First-principles data

Ga<sub>5</sub>Al<sub>3</sub>Sb<sub>4</sub>As<sub>4</sub> [Amm2], +3% [100] uniaxial strain
functional: PET-OMat-S (machine-learned potential)
softest optical mode frequency at q = 0 (negative if unstable): 51.08 cm^-1

Mo<sub>2</sub>Pt<sub>2</sub>Se<sub>7</sub>Te [P3m1]
functional: GFN1-xTB (tight binding)
softest optical mode frequency at q = 0 (negative if unstable): -29.68 cm^-1

Ru<sub>2</sub>GeGa [P4/mmm]
functional: PBEsol
softest optical mode frequency at q = 0 (negative if unstable): 89.79 cm^-1
phonon-limited basal-plane resistivity at 300 K: 12.18 μΩ·cm
phonon-limited resistivity along the c axis at 300 K: 12.73 μΩ·cm
electron-phonon coupling constant λ: 0.877
electron mean free path λ (300 K): 9.059 nm

CuAuSn [I4/mmm], under biaxial strain of +1.5% in the (001) plane
functional: PBEsol
softest optical mode frequency at q = 0 (negative if unstable): 26.67 cm^-1

SrGa<sub>6</sub> [P4/mmm]
functional: PET-MAD-S 1.6 (machine-learned potential)
softest optical mode frequency at q = 0 (negative if unstable): 12.05 cm^-1

Ga<sub>2</sub>SiSe [I-42d]
functional: r²SCAN
softest optical mode frequency at q = 0 (negative if unstable): 74.21 cm^-1
Tr(κ<sub>L</sub>)/3 at 300 K: 11.72 W/m·K
in-plane (⊥ c) lattice thermal conductivity at 300 K: 11.90 W/m·K
phonon thermal conductivity along the c-axis at 300 K: 11.37 W/m·K
average lattice thermal conductivity of the isotopically pure crystal at 300 K: 12.03 W/m·K

K<sub>2</sub>CaSn<sub>2</sub>S<sub>4</sub> [C2/m], under biaxial strain of +2.4% in the (100) plane
functional: r²SCAN
softest optical mode frequency at q = 0 (negative if unstable): 32.76 cm^-1

WGe2 [I4/mmm], +1% uniaxial strain along [110], other dimensions held
functional: optB88-vdW
softest optical mode frequency at q = 0 (negative if unstable): 142.8 cm^-1

Mg2ZnO3 [Cc], -1.2% biaxial strain in the (001) plane
functional: r²SCAN
softest optical mode frequency at q = 0 (negative if unstable): 114.8 cm^-1
mean high-frequency relative permittivity: 3.206
directionally averaged long-wavelength refractive index: 1.790

L12 TaRh<sub>3</sub>, [001] axis strained by +2.4%, remaining dimensions unchanged
functional: PBEsol
softest optical mode frequency at q = 0 (negative if unstable): 113.6 cm^-1

BaMgCd [P-6m2]
functional: PBEsol
softest optical mode frequency at q = 0 (negative if unstable): 76.40 cm^-1

Cu<sub>2</sub>HgGeSSe<sub>3</sub> [Cm], under 2 GPa
functional: PBEsol
softest optical mode frequency at q = 0 (negative if unstable): 32.46 cm^-1

CdAlGaSe3Te [P1], -1.5% biaxial strain in the (100) plane
functional: r²SCAN
softest optical mode frequency at q = 0 (negative if unstable): 58.57 cm^-1
mean high-frequency relative permittivity: 6.475
directionally averaged long-wavelength refractive index: 2.545

RaMgPH [P3m1], under biaxial strain of -0.5% in the (0001) plane
functional: PET-MAD-S 1.6+D3(BJ) (machine-learned potential)
softest optical mode frequency at q = 0 (negative if unstable): 108.2 cm^-1

La<sub>2</sub>RuZn<sub>3</sub> [R-3m]
functional: PBEsol
softest optical mode frequency at q = 0 (negative if unstable): 74.54 cm^-1
phonon-limited basal-plane resistivity at 300 K: 68.03 μΩ·cm
phonon-limited resistivity along the c axis at 300 K: 103.4 μΩ·cm
electron-phonon coupling constant λ: 1.474
electron mean free path λ (300 K): 1.767 nm

ZnCrF6 [R-3], +2.4% uniaxial strain along [0001], other dimensions held
functional: MACE-MPA-0 (machine-learned potential)
softest optical mode frequency at q = 0 (negative if unstable): 87.63 cm^-1

Ga<sub>4</sub>PAs<sub>2</sub>Sb [I-42m]
functional: PBEsol
softest optical mode frequency at q = 0 (negative if unstable): 69.14 cm^-1
Tr(κ<sub>L</sub>)/3 at 300 K: 21.22 W/m·K
in-plane (⊥ c) lattice thermal conductivity at 300 K: 21.57 W/m·K
phonon thermal conductivity along the c-axis at 300 K: 20.51 W/m·K
average lattice thermal conductivity of the isotopically pure crystal at 300 K: 21.66 W/m·K

V<sub>3</sub>Co<sub>2</sub>Ir [C2/m]
functional: r²SCAN
softest optical mode frequency at q = 0 (negative if unstable): 100.1 cm^-1

AuAgCl<sub>6</sub> [R-3]
functional: r²SCAN
softest optical mode frequency at q = 0 (negative if unstable): 71.88 cm^-1

LaNb2Ru3 [P4/mmm], +1.6% biaxial strain in the (100) plane
functional: PBEsol
softest optical mode frequency at q = 0 (negative if unstable): 55.21 cm^-1

MnFeB<sub>2</sub> [Imm2]
functional: PBEsol
softest optical mode frequency at q = 0 (negative if unstable): 273.7 cm^-1

PbRuTeO<sub>6</sub> [P312], under biaxial strain of -1% in the (0001) plane
functional: r²SCAN
softest optical mode frequency at q = 0 (negative if unstable): 74.58 cm^-1

RuPt [P4/mmm]
functional: vdW-DF3-opt2
softest optical mode frequency at q = 0 (negative if unstable): 161.0 cm^-1

hcp Ir [P63/mmc], +1.2% biaxial strain in the (11-20) plane
functional: GFN1-xTB (tight binding)
softest optical mode frequency at q = 0 (negative if unstable): 47.81 cm^-1

LaAlGe [I4<sub>1</sub>md], constrained to the LaNiGe lattice
functional: r²SCAN
softest optical mode frequency at q = 0 (negative if unstable): 96.49 cm^-1

ThSiSe [I4/mmm], +3% shear deformation between [110] and [001]
functional: r²SCAN
softest optical mode frequency at q = 0 (negative if unstable): -199.8 cm^-1

Li<sub>3</sub>YSc<sub>2</sub>S<sub>3</sub>Te<sub>3</sub> [P31m]
functional: r²SCAN
softest optical mode frequency at q = 0 (negative if unstable): 68.43 cm^-1

CaCdSe<sub>2</sub> [R-3m]
functional: SevenNet-l3i5 (machine-learned potential)
softest optical mode frequency at q = 0 (negative if unstable): 76.57 cm^-1

In<sub>2</sub>Se<sub>2</sub>S [Cm]
functional: HSE06+D3(BJ)
softest optical mode frequency at q = 0 (negative if unstable): 36.42 cm^-1

MgZnAl [F-43m]
functional: PBEsol
softest optical mode frequency at q = 0 (negative if unstable): 221.1 cm^-1
electron-phonon coupling constant λ: 0.293
electron mean free path λ (300 K): 19.44 nm

BaNi<sub>2</sub>P<sub>2</sub> [I4/mmm]
functional: r²SCAN
softest optical mode frequency at q = 0 (negative if unstable): 96.76 cm^-1

HfMo2O8 [P-3m1], -2.4% biaxial strain in the (0001) plane
functional: rVV10
softest optical mode frequency at q = 0 (negative if unstable): -38.75 cm^-1